Formula & Symmetry & System & Method & Distance between H and its nearest neighbor B in the -2 charge state [angstrom] & off-center displacement of H (charge state -2) [angstrom] \\
\hline
Al7BN8 & Cm & hydrogen at the nitrogen position, ordered alloy, 2a site coordinated by 1 B and 3 Al at an average distance of 1.83 Å & DD-RSH-CAM & 1.20 & 0.78 \\